First-principles data

CaZnOTe in No. 186
functional: DD-r²SCANH
calculated minimum direct energy gap: 2.957 eV

PtCuGaAl in F-43m
functional: LDA
V/N: 13 Å^3/atom